DFT results

Within ωB97M-V/SMD//B3LYP-D4, the aqueous cleavage of the Hf-O bond of Hf(OH)2F-OHf(OH)3 (a cluster model of HfO2) by water (3 further explicit waters, in pure water, hydrolysis) (remark: this method missed its lab check; includes the metal's uptake of water; the metal may hold too few waters; forms with a further bridge, which can be much lower, were left out) is found to have a ΔG(separated reactants → reactant complex) at 25 °C of -124.9 kJ mol⁻¹, a Gibbs free energy of activation for Hf–O bond cleavage at 25 °C relative to the separated reactants of -65.5 kJ mol⁻¹ and a Gibbs free energy change from the separated reactants to the product complex at 25 °C of -79.8 kJ mol⁻¹. CCHCHCHCHCC adsorbed on Mo(110) was studied in rev-vdW-DF2, where its shortest C–Mo bond length between adsorbate and surface equals 2.02 Å and its max. C-C bond length (adsorbate) equals 1.46 Å. The reaction SiCl2(g) + H* → SiHCl2* (insertion in a surface bond) at a surface Si atom on H-covered Si$_{0.5}$Ge$_{0.5}$(001) 2×1 surface, epitaxially strained by −2.0% to match Si (slab model with a 2.36 nm² lateral cell) was studied in RPBE//r2SCAN+rVV10 (remark: not checked against measurements; one random arrangement of the alloy), where its precursor-state adsorption energy before reaction (negative = bound) equals 0.28 eV and its reaction energy ΔE, separated reactants → product equals -1.18 eV. An O atom (bonded to 1 In, 1 Ga and 1 Zn; 2.63 Å from the defect) at an O vacancy holding two H (charge 0; as two H on metals; the missing O was bonded to 2 In, 1 Ga and 1 Zn; nearest metals Zn at 1.9 Å, Ga at 2.1 Å, In at 2.5 Å, In at 3.1 Å and In at 3.6 Å) in a-In–Ga–Zn–O with cation ratio In:Ga:Zn = 3:2:1 was studied in r²SCAN (remark: such values missed their lab check; a learned potential made the glass), where its NQCC C_Q for ¹⁷O equals 5.46 MHz and its quadrupole asymmetry parameter η equals 0.33. Within PBE0-D3(BJ)//ωB97X-D3(BJ), the reaction NbCl$_{5}$(OH$_{2}$)(g) → NbCl$_{4}$(OH$_{2}$)(g) + Cl(g) (remark: not checked against measurements) is found to have a dissociation energy at 0 K of 2.87 eV. The reaction O-[C3H9Si]* + HfCl4 → O-HfCl3* + [C3H9Si]Cl at a full inhibitor layer of (dimethylamino)trimethylsilane (bound by SiMe3(NMe2) + H* → SiC3H9* + C2H7N; 2.7 per nm²), less one molecule per cell, on amorphous WO3 with 4.1 OH per nm² (a model of tungsten's native oxide) (1.46 nm² cell) was studied in ωB97M-V//r2SCAN+rVV10 (remark: not checked against measurements; one patch of a glass that a learned potential made), where its transition-state energy relative to the separated reactants equals 0.84 eV, its activation energy from the adsorbed state equals 2.12 eV, its ΔE, separated reactants → adsorbed products equals -0.88 eV and its reaction energy from the separated reactants to the separated products equals -0.20 eV. Within detailed balance with unit sticking on rev-vdW-DF2, the CH$_{3}$CHCH$_{2}$/Ru(0001) adsorption system (remark: this method missed its lab check on binding energies) is found to have a log10 of the desorption rate constant in s⁻¹ at 200 °C of 2.0, a log10 of the desorption rate constant in s⁻¹ at 300 °C of 4.7 and a log10 of the desorption rate constant in s⁻¹ at 400 °C of 6.6. Within GGA-PBEsol, polar orthorhombic (Pca21) ZrO2 with Gd on 6.25% of the cation sites, Si on 3.12% of the cation sites and compensating vacancies on 1.56% of the O sites (stress-free, one quasi-random Zr29Gd2SiO63 cell) (remark: not checked against measurements) is found to have an orientationally averaged ε$_{∞}$ of 5.37. the fcc Ag Σ67(337)/[1$\bar{1}$0] symmetric tilt GB was studied in RPBE (remark: not checked against measurements; a lower structure may exist; the work of separation may be too high; may not be converged; may depend on the cell's size), where its work of separation, W$_{sep}$ equals 1.01 J/m2. the gas-phase reaction AlH3(NMe3) → AlH3 + NMe3 was studied in PBE0-D3(BJ), where its Al-N bond length to the leaving ligand in the reactant equals 2.051 Å, its summed Wiberg-Mayer bond order to the departing ligand equals 0.41, its relaxed force constant of the bond that breaks equals 120 N/m, its q$_{Bader}$(LG), reactant (LG = leaving group) equals 0.00 e and its electronic dissociation energy to unrelaxed fragments equals 169 kJ mol⁻¹. Within r2SCAN with half a core hole, an O atom (neighbours Ga at 1.87 Å (which has 4 O), Ga at 1.96 Å (5 O), Ga at 2.02 Å (6 O), In at 2.21 Å (6 O)) in amorphous InGaZnO4 (defect-free, quenched sample 4, 1 eV broadening, energy scale calibrated to ZnO's measured peak) (remark: such values missed their lab check; a learned potential made the glass) is found to have an E$_{onset}$ (O K-edge, σ = 0.25 Mb) of 532.73 eV, a centroid energy of the O K-edge absorption spectrum between 528 and 548 eV of 539.61 eV, an O K-edge XAS peak position (1st of 3 peaks) of 535.8 eV, an O K-edge photoabsorption peak location (no. 2 of 3) of 541.3 eV and an energy of the 3rd of 3 absorption maxima at the oxygen K edge of 546.1 eV. the reaction Al(C2H5)(acac)* → Al(acac)* + C2H5* on Al/Rh-terminated RhAl(110) (acac: acetylacetonate) was studied in harmonic transition-state theory on RPBE//rev-vdW-DF2, where its decadic logarithm of the forward rate coefficient in s⁻¹ at 200 °C equals 13.0, its decadic logarithm of the forward rate coefficient in s⁻¹ at 300 °C equals 13.1, its decadic logarithm of the forward rate coefficient in s⁻¹ at 400 °C equals 13.1 and its base-10 logarithm of the per-site reverse rate constant in s⁻¹ at 300 °C and unit coverages equals 4.9. As on Si's site next to As on Si's site in alpha-quartz SiO2 (space group P3221) (charge +1, spin 1/2, about C1 symmetry, nucleus: As with 4 O at 1.71 to 2.00 Å, part of the defect and with the most spin) was studied in HSE (remark: this charge is never the stable one; the isotropic part lacks core polarization; in a test radical the isotropic part was over 25% off the all-electron value), where its ⁷⁵As isotropic hyperfine coupling constant a$_{iso}$ equals 4357 MHz and its ⁷⁵As anisotropic hyperfine constant b (A∥ = a + 2b) equals 90.6 MHz. Within HSE, wurtzite ZnO alloyed with Na and B at 4.17% and 4.17% of the cation sites, respectively (no applied stress, one SQS realization with cell contents Zn$_{44}$Na$_{2}$B$_{2}$O$_{48}$) (remark: the same calculation in r2SCAN+rVV10 missed its lab check) is found to have a high-frequency relative permittivity ε$_{∞}$ perpendicular to c of 3.65 and an ε∞ (E ∥ c) of 3.70. P42/mnm SnO$_{2}$ with [W_Sn] = 1.7×10²¹ cm⁻³ (6.25% of Sn sites) (regularly spaced neutral dopants, constrained to the pristine r2SCAN cell, no SO coupling) was studied in TASK on r2SCAN geometries (remark: the same calculation in HSE06 missed its lab check; dopant states pin the Fermi level, so the carrier count is an estimate), where its computed shift in bandgap energy from the undoped to the doped crystal (host-like band edges) equals 0.176 eV. gaseous GeH2⁺ (doublet, in loosely held pieces, cation of: germylene) was studied in ωB97X-D3(BJ), where its harmonic vibrational frequency of mode 1 of 3 (ascending order) equals 504 1/cm, its harmonic vibrational frequency of mode 2 of 3 (ascending order) equals 801 1/cm and its harmonic vibrational frequency of mode 3 of 3 (ascending order) equals 3951 1/cm. Within r2SCAN-D4//ωB97X-D3(BJ), the gas-phase abstraction YCl3 + SiH3 → YCl2 + SiH3Cl (remark: the same calculation in ωB97M-V missed its lab check on transition metals' reaction enthalpies) is found to have a ΔH of reaction at 298 K of 69.4 kJ mol⁻¹. Within r2SCAN on r2SCAN+rVV10 geometries, an O atom (in C2H4O; bonded to C, and to Si of the surface; accepting an H bond from N) of reacted MeCHO (turned into C2H6NO (with NH2 from the slab, on Si)) on β-Si3N4(0001) with 6.0 NH2 and 6.0 NH per nm² (coverage 0.67 per nm²) (remark: other products may be lower) is found to have an O Bader charge (ground state) of -1.41 e, a final-state partial charge on O from Bader analysis, including the charge of the core hole of -0.81 e and a Bader electrons gained by the adsorbate upon core-hole creation (overestimates the charge transfer) of 0.33. Within B2GP-PLYP-D3(BJ)//ωB97X-D3(BJ), the gas-phase ion-pair formation e⁻ + SiHEt → SiEt⁺ + H⁻ + e⁻ (remark: not checked against measurements) is found to have a thermochemical threshold E$_{th}$(0 K) of 9.34 eV. the substitution of C$_{3}$H$_{3}$NS for H$_{2}$O in aqueous [Zn(H$_{2}$O)$_{6}$]²⁺ to form [Zn(C$_{3}$H$_{3}$NS)(H$_{2}$O)$_{5}$]²⁺ (ligand, in any protonation state: thiazole) was studied in PBE0-D3(BJ)/SMD//B3LYP-D4 with no outer waters (remark: the same calculation in ωB97M-V/SMD missed its lab check; the method's mean absolute error on like measurements is 8.8 log units), where its base-10 logarithm of the binding constant K at 25 °C equals 1.2. Ga$_{5}$Rh$_{3}$ (space group P$\bar{1}$) (structure optimized with r2SCAN, axes chosen so that c > b > a) was studied in r2SCAN + Boltzmann transport with a constant relaxation time (remark: this method missed its lab check on Hall coefficients for a constant mean free path; a component's sign depends on the scattering that is assumed), where its orientation-averaged normal Hall coefficient at 295 K (low field, negative for n-type conduction) equals 24.6 ×10⁻¹⁰ m³/C. Within r²SCAN, a Zn atom (bonded to 4 O; 3.20 Å from the defect) at interstitial H (charge -1; as H on metal; nearest metals Zn at 1.7 Å, In at 1.9 Å, In at 2.8 Å, Zn at 3.0 Å and Zn at 3.2 Å) in amorphous In-Ga-Zn oxide (In:Ga:Zn = 3:1:2) (remark: not checked against measurements; a learned potential made the glass; usually not the lowest form at this charge; includes a lasting rearrangement of the glass; without the cell's charged background, about 0.2 eV higher per unit of positive charge; with the core hole its sign may differ) is found to have a Zn 1s binding energy shift in the initial-state approximation, relative to the Zn mean in the pristine film of -0.10 eV and an initial-state chemical shift of the Zn 1s XPS binding energy from the same atom's defect-free value of 0.02 eV. Within GGA-PBEsol, a random distribution of interstitial nitrogen in moly disilicide (space group I4/mmm) (c = 5.8/100 per lattice site) is found to have a typical N–N nearest-neighbor distance of 3.36 Å, a typical distance d(N–Mo) to the closest Mo atom of 2.05 Å, a typical distance d(N–Si) to the closest Si atom of 1.77 Å, a typical Mo–Mo nearest-neighbor distance of 3.14 Å, a typical distance d(Mo–Si) to the closest Si atom of 2.54 Å and a typical Si–Si nearest-neighbor distance of 2.58 Å. Interstitial F in MnP-type NiSi (space group Pnma) (in the lowest form on its migration path) was studied in r²SCAN (remark: a rival form or path lies close; not checked against measurements), where its V$_{rel}$ equals 16.0 Å³.